| crystal | space group | method | computed bandgap energy [eV] |
|---|---|---|---|
| ordered In0.875Al0.125Sb | F-43m, no. 216 | GW (G0W0@r2SCAN) | 0.6 |